Simulation summary

## In4NPAs2 in No. 156
HSE results
wavenumber of the lowest-lying optical phonon at the Brillouin zone centre (negative if imaginary): 36.43 cm^-1

## La4Ni2Zn2BC in I4/mmm
r²SCAN results
atomic volume: 21.8 Å3/atom